Computed values

Within DFT (PBE), Na2CaNI (P4/mmm, no. 123) is found to have a bulk modulus B of 32 GPa. Within SevenNet-0 (machine-learned potential), ordered Hf0.5Ti0.5N (Cm, no. 8) is found to have a bulk modulus B of 286 GPa. Within PET-MAD-S 1.6 (machine-learned potential), NbMo2N3 (P63/mmc, no. 194) is found to have a bulk modulus B of 299 GPa. InGa2Sb3 (P3m1, no. 156) was studied in PET-OMAD-S (machine-learned potential), where its bulk modulus B equals 45 GPa.